monoclinic HfZrN₂ [C2/m], (010) in-plane biaxial strain of +1.6%; MACE-MPA-0 (machine-learned potential); volume 12.2 Å³/atom
rhombohedral Pb₂SnCd₂Te₅ [R3m]; PET-MAD-S 1.6 (machine-learned potential); shear modulus (Hill average) 17.09 GPa; Young's modulus (Hill average) 45.19 GPa; elastic constant C11 62.50 GPa; elastic constant C12 33.04 GPa; elastic constant C13 31.93 GPa; elastic constant C33 62.59 GPa
monoclinic NbW₂Mo [Pm], uniaxial strain ε = -0.75% along [100]; PET-MAD-S 1.6 (machine-learned potential); volume 16.3 Å³/atom
monoclinic WO₃ [P2₁/c]; DFT (PBE); calculated band gap 1.21 eV; vs lab value: band gap 2.7 eV
Zn5HgSe5Te [P3m1]; Stillinger-Weber (force field); volume 24.6 Å³/atom
NbWC2 [R-3m]; WC; calculated band gap 0.00 eV
cubic CdF₂, in the CaF₂ lattice; DFT (PBE); static permittivity 10.5; vs lab value: unstrained CdF2 (fluorite, Fm-3m): static permittivity 8.49 (298 K)
orthorhombic CdInGaO₄ [Imma], (100) in-plane biaxial strain of -1.5%; DFT (PBE); lattice constant a 6.377 Å; lattice constant b 6.401 Å; lattice constant c 8.915 Å; density 6.588 g/cm³; mean distance to the nearest neighbour 2.075 Å; shortest distance from Cd to its first shell of neighbours 2.184 Å
cubic SrHfO₃ [Pm3̄m], uniaxial strain ε = +0.8% along [110]; optB88-vdW; energy relative to the unstrained cell 0.665 meV/atom; uniaxial stress, positive in tension 1.918 GPa
tetragonal InGaTe₂ [P4/ncc]; vdW-DF-cx; calculated band gap 0.00 eV
trigonal InGa₃N₄ [P3m1], uniaxial strain ε = -2% along [0001]; DFT (PBEsol); hole mass (harmonic mean over directions) 0.420 m_e; energy relative to the unstrained cell 5.052 meV/atom; uniaxial stress, positive in tension -6.043 GPa
monoclinic Ta₃Ge₂Si₄ [C2]; DFT (PBEsol) (remark: doubtful: it includes the strain energy of another functional's geometry); energy of formation -0.45 eV/atom
orthorhombic TiIrO₄ [Pmmm]; MACE-MPA-0 (machine-learned potential); energy of formation -1.98 eV/atom
trigonal SiC [P3m1]; DFT (PBEsol); energy relative to the P63mc structure 1.02 meV/atom
Pb2HfSnO6 [I4mm]; PBEsol+U; calculated band gap 2.32 eV
tetragonal Zn₂SSe [P4̄m2], (100) in-plane biaxial strain of -1.5%; DFT (PBEsol); lattice constant c 5.415 Å; density 4.920 g/cm³; mean distance to the nearest neighbour 2.344 Å; shortest distance from Zn to its first shell of neighbours 2.319 Å; longest distance from Zn to its first shell of neighbours 2.414 Å; strain normal to the (100) plane 1.209 %
monoclinic MnCo₃P₄O₁₆ [Pm]; PBE+U; volume 11.7 Å³/atom
tetragonal BaSc₂SnO₆ [P4/mmm]; MACE-MPA-0 (machine-learned potential); energy of formation -2.52 eV/atom
CoAg2Al [P3m1]; DFT (PBE); density of states within about 0.2 eV of the Fermi level 0.633 states/eV per atom; mean Fermi velocity 3.964 10⁵ m/s; spin polarisation near the Fermi level -37.03 %
tetragonal Pb₂ZnN₂ [I4/mmm]; MACE-MPA-0 (machine-learned potential); volume 18.9 Å³/atom
zabuyelite (Li₂CO₃), (100)-plane biaxial strain: -2.25%, cell clamped out of plane; DFT (PBE); mean distance to the nearest neighbour 1.487 Å; shortest distance from Li to its first shell of neighbours 1.875 Å; longest distance from Li to its first shell of neighbours 2.003 Å
CeNiSn [Pnma]; DFT (PBEsol); energy relative to the P63/mmc structure -63.27 meV/atom
monoclinic YScGa₄N₆ [Cm]; DFT (PBE) (remark: doubtful); hole mass (harmonic mean over directions) 1.484 m_e
orthorhombic SrInGe [Pnma]; PBE+D3(BJ); density of states within about 0.4 eV of the Fermi level 0.350 states/eV per atom